Calculated properties

Pd8Te2Se in C2/m
functional: r2SCAN
number of electrons in occupied 4d states per Pd atom: 9.3
EF-referenced center of mass of the occupied Pd 4d partial DOS: -2.73 eV
number of electrons in occupied 5s states per Te atom: 1.7
EF-referenced center of mass of the occupied Te 5s partial DOS: -12.66 eV
number of electrons in occupied 5p states per Te atom: 3.9
EF-referenced center of mass of the occupied Te 5p partial DOS: -5.09 eV